Q: What does HSE06@PBE give for NiAs-type BaO (-1.6% [1-100] uniaxial strain)?
A: The theoretical smallest direct gap is 3.955 eV.
When unstrained BaO (NaCl type, Fm-3m) is measured, the smallest direct gap is 3.98 eV (single crystal, 2 K, direct gap at X point).

Q: What does DFT-HSE06 give for Mg2HfTiO6 [P4/mmm]?
A: The theoretical smallest direct gap is 2.624 eV.

Task: estimate the HSE03 result for YAlO3 [R-3c] (relaxed from R-3c).
Answer: theoretical smallest direct gap 6.621 eV

Q: What does AM05 give for TaNbO5 [Pmc21] (+1.5% uniaxial strain along [010])?
A: The theoretical smallest direct gap is 2.531 eV.

Task: estimate the DFT-PBE result for zircon LuVO4.
Answer: theoretical smallest direct gap 2.835 eV
When it is measured, the band gap is 3.8 eV (single crystal).

Q: What does DFT-PBEsol give for zinc-blende GaAs [F-43m] (-1.5% biaxial strain in the (001) plane)?
A: The theoretical smallest direct gap is 0.467 eV.
Experimentally, unstrained GaAs (cubic, F-43m) has a band gap of 1.42 eV (direct).

Task: estimate the GW (G0W0@PBE) result for t-ZrO2 (+1.2% [110] uniaxial strain).
Answer: theoretical smallest direct gap 5.567 eV
When ZrO2 (tetragonal, P42/nmc) is measured, the smallest direct gap is 5.87 eV (film, nanostructure, 5 nm layers in Al2O3 nanolaminate, Al2O3 absorption subtracted, optical transmission and reflection).

Q: What does DFT-PBEsol give for a sheet of GeSn2S3Se3?
A: The theoretical smallest direct gap is 1.057 eV.

Task: estimate the DFT-PBEsol result for In2PAs [P-4m2] (remark: doubtful: the gap is so narrow that the bands may be crossed or inverted).
Answer: theoretical smallest direct gap 0.059 eV

Task: estimate the PBE0 result for Sn2GeSiO8 [Pmmm] (+1.5% shear deformation between [010] and [100]).
Answer: theoretical smallest direct gap 3.691 eV

Q: What does DFT-r2SCAN give for BaAg2TiSe4 [I222]?
A: The theoretical smallest direct gap is 0.262 eV.

Q: What does DFT-r2SCAN give for InAlN2 [Pna21]?
A: The theoretical smallest direct gap is 1.940 eV.
In experiments on Al0.5In0.5N (alloy, wurtzite, P63mc), the optical gap is 2.56 eV (film, sputtered on sapphire, degenerate n-type 10^20-10^21 cm-3, Burstein-Moss shifted).